At the PET-OMAD-S (machine-learned potential) level, 3C-silicon carbide shows a bulk modulus of 213 GPa. Experiment gives it a bulk modulus of 220 GPa (β).